Computed values

MgAgN in F-43m; GGA-PBEsol; volume per atom 13 Å^3/atom
AuI in P42/ncm, +4.5% biaxial strain in the (001) plane; GW (G₀W₀@PBE); calculated energy band gap 2.6 eV
CaCdZn2O4 in Amm2, -1.5% isotropic strain within the (010) plane; GGA-PBEsol; lattice constant a 3.383 Å; b 8.064 Å; lattice parameter c 8.527 Å; ρ_calc 4.958 g/cm^3; ⟨d_NN⟩ 2.015 Å; minimum first-shell distance around Zn 1.968 Å
CoPdSi2 in P21; PET-OMat-S (machine-learned potential); formation enthalpy -0.4 eV/atom
KEuHfMoO6 in F-43m; GGA-PBEsol; maximum site-projected spin moment 6.681 μ_B
RuNiCu in Fmm2; GGA-PBEsol; electronic DOS in a window of about ±0.2 eV centered on the Fermi energy 1.447 states/eV per atom; average Fermi velocity 2.570 10⁵ m/s
Ba2AlTaO6 in P4/mmm; GGA-PBE (remark: doubtful); calculated energy band gap 1.0 eV
Sn2CGe in P-4m2; r²SCAN; volume per atom 22 Å^3/atom
ZnSiN2 in R3m, (0001)-plane biaxial strain: +2.4%, cell clamped out of plane; GGA-PBEsol (remark: without LO-TO splitting); highest-frequency Γ mode without LO–TO splitting 963 cm^-1
Sc2AlGaO6 in Cm, +1.2% isotropic strain within the (010) plane; GGA-PBE (remark: doubtful); hole eff. mass (directional harmonic avg.) 2.513 m0
PbSnSTe in Pmm2, -1.5% isotropic strain within the (001) plane; GGA-PBE; energy relative to the unstrained structure 3.525 meV per atom; average in-plane normal stress (+ tensile, − compressive) -1.193 GPa
Zn4STe2Se in Pmm2; MACE-MPA-0 (machine-learned potential); Voigt–Reuss–Hill shear modulus 23.05 GPa; Hill-averaged Young's modulus 60.08 GPa; ν_VRH 0.303; v_L (polycrystal) 4.021 km s⁻¹; transverse elastic wave velocity in the polycrystal 2.137 km s⁻¹; θ_D from elastic constants 240.6 K